{"formula": "Sc-Mg-Pd compound Sc2MgPd", "sg": "No. 123", "xc": "r²SCAN", "reflectance (450 nm) [%]": 42, "reflectance (550 nm) [%]": 50, "reflectance (633 nm) [%]": 56, "reflectance (650 nm) [%]": 57}
{"formula": "Sr-Mg compound Sr2Mg", "sg": "No. 139", "xc": "r²SCAN", "reflectance (450 nm) [%]": 49, "reflectance (550 nm) [%]": 61, "reflectance (633 nm) [%]": 65, "reflectance (650 nm) [%]": 67}